Calculated properties

Within PBEsol + Kubo-Greenwood, randomly placed V atoms on Si sites in V3Si in Pm-3n (6.2 per 100 lattice sites, or 25% of the Si sites, atoms at rest, averaged over directions) (remark: may be somewhat high, as the method gives the perfect crystal a resistivity too) is found to have a residual resistivity of 71.6 μΩ cm and a residual resistivity per defect concentration of 11 μΩ cm per % of sites. Within optB86b-vdW, a bilayer of GaSe-type Ga2SSe (Se-Ga-Ga-S from the bottom) on HfS2 midway between AbC AbbA and AbC BccB stacking (sites labeled bottom to top, uppercase for anions and lowercase for cations, strained to the same lattice parameter) (remark: not checked against measurements) is found to have an electrostatic potential step (vacuum above minus below) of -192.2 mV. Within r2SCAN meta-GGA, an O atom (bonded to 2 In and 2 Zn; 2.62 Å from the defect) at an O vacancy with one H 2.2 Å away (charge -1; as H on metal; the missing O was bonded to 3 In and 1 Ga; the metals nearest to the vacant site are Ga at 1.6 Å, In at 2.2 Å, In at 2.5 Å, In at 2.5 Å and Ga at 3.4 Å) in amorphous mixed oxide of indium, gallium and zinc in the atomic proportions 2:1:2 (remark: not checked against measurements; a learned potential made the glass; it may ionize in a larger cell; metals trap two of the electrons, and in HSE06 such forms are almost never as stable as charge +1; without the cell's charged background, about 0.2 eV higher per unit of positive charge; with the core hole its sign may differ) is found to have an initial-state O 1s binding-energy shift (relative to its element's mean in the defect-free film) of -0.49 eV and an initial-state O 1s binding-energy shift (relative to the same atom without the defect) of -0.29 eV. Within rev-vdW-DF2, Al(CH3)3Cl* + WO2Cl* → Al(CH3)2Cl* + WO2(CH3)Cl* on W(110) (remark: this method missed its lab check; a bond is so stretched that an adsorbate may be little more than its pieces; only an estimate, as no saddle converged) is found to have an activation barrier from the separately adsorbed reactants of 1.01 eV. Within PBEsol on HSE06 geometries, Ti on B's site in BN in F-43m (charge 0, spin 1/2, about D2d symmetry, nucleus: B with 4 N at 1.52 to 1.58 Å, 2.62 Å from the atom with the most spin, mean of 8 alike) is found to have an isotropic ¹¹B hyperfine coupling a of 13.1 MHz, an axial ¹¹B hyperfine coupling b (A∥ = a + 2b) of 1.34 MHz, a quadrupole coupling eQVzz/h of ¹¹B of 0.38 MHz and a net spin on the atom (in its Voronoi cell) of 0.009 electrons. Within harmonic transition-state theory on r2SCAN+rVV10//rev-vdW-DF2, SiH2Cl2* → SiH2Cl* + Cl* on Br-precovered, Si-terminated TaSi2(10-12) (7.9 Br/nm²) (1.53 nm² of surface per periodic cell) (remark: the same calculation in rev-vdW-DF2 missed its lab check on clean surfaces' barriers; the layer has a lower arrangement that the search missed; the surface itself rearranges; the layer rearranges into a higher form than its reference, and a lower one may exist; may include a further rebuilding of the surface; only an estimate, as no saddle converged) is found to have a log10 of the reaction probability per collision from the gas (300 °C, if the layer doesn't block it) of -24.3. Within r2SCAN molecular dynamics, the recoil ejection of Al from the surface of initially clean Al(111) with 29.0 H atoms added per nm² (kick along the outward normal to the Al atom, which has 6 Al-H and 1 Al-Al bonds to the surface and lies 1.93 Å below the highest atom, 0.83 nm² cell at 0 K, one trajectory after a recoil of 6.317 eV, the departing fragment being the kicked atoms with any ligands that hung on them, less any that have broken away) is found to have a kinetic energy of the departing fragment along the normal (at 87.12 fs) of 0.49 eV, a kinetic energy of the departing fragment along the normal (at 118.08 fs) of 0.24 eV and a kinetic energy of the departing fragment along the normal (at 161.26 fs) of 0.12 eV. Within r2SCAN on HSE06 geometries, Al on Hf's site next to F on O's site in HfZrO4 in Pc (polar orthorhombic phase, Hf and Zr in alternate (001) planes, charge +1, spin 1/2, on the O site with 2 Hf and 1 Zr at a mean 2.11 Å, about C1 symmetry, nucleus: O with 1 Al at 1.88 Å and 2 Zr at 2.05 to 2.22 Å, 2.65 Å from the atom with the most spin) (remark: a lower, rearranged state exists; the sign means little, as η is near 1) is found to have a quadrupole coupling eQVzz/h of ¹⁷O of 1.99 MHz. Within ωB97M-V//ωB97X-D3(BJ), the gas-phase dissociation LaEt2(OH)⁺ (rearranged) → LaEt(OH)⁺ (rearranged) + C2H5 (remark: not checked against measurements) is found to have a dissociation energy at 0 K of 0.75 eV. Within DD-r2SCAN, a complex of antisite O on the N sublattice and a B dopant on a Si site (ON–BSi) in sinoite (Si2N2O) (most favourable atomic arrangement for each defect charge) (remark: the supercell may bias an open shell's anisotropy; not checked against measurements) is found to have a slope of the formation energy with tensile biaxial strain in the (001) plane (charge +1, Fermi level at the valence band top) of 113 meV/% and a slope of the formation energy with tensile strain under uniaxial stress along [100] (charge +1, Fermi level at the valence band top) of 67 meV/%. the (CH3)3CNH2* → CH3C(CH2)(CH3)NH2* + H* step on ruthenium(0001) carrying 3.1 preadsorbed N,N'-dimethylacetamidinate (Me-amd) ligands per nm² (1.59 nm² cell, Me-amd: N,N'-dimethylacetamidinate) was studied in harmonic transition-state theory on optB88-vdW//rev-vdW-DF2 (remark: the same calculation in rev-vdW-DF2 missed its lab check on clean surfaces' barriers; may be too fast, as any rise to the separated fragments isn't counted), where its log10 of the forward rate constant in s⁻¹ (200 °C) equals -1.8, its log10 of the forward rate constant in s⁻¹ (300 °C) equals 0.3, its log10 of the forward rate constant in s⁻¹ (400 °C) equals 1.8 and its log10 of the reaction probability per collision from the gas (300 °C, if the layer doesn't block it) equals -11.5. Within PBE0-D3(BJ)/SMD//B3LYP-D4 with no outer waters and a literature proton hydration energy, the ionization of [As(C2H3O2)(OH)2] in water to its conjugate base [AsO(C2H3O2)(OH)]⁻ and H⁺ (ligand, in any protonation state: acetate) (remark: the same calculation in ωB97M-V/SMD missed its lab check; the method's mean absolute error on like measurements is 4.1 log units) is found to have a pKa at 25 °C of 12.1.